With rev-vdW-DF2, we obtain for the band of the O-H stretch of hydrogen-bonded OH bonded to Hf and Si (one mode per cell) at the reacting site before the step O-HfBr3* + H → O-HfBr2* + HBr (earlier: HfBr4 binds at O-H and loses Br as HBr) on α-cristobalite SiO2(101) slab bearing 4.9 single silanols (≡Si-OH) per square nanometer of surface (1.6 nm² cell) a mean length of the stretching bonds of 0.991 Å.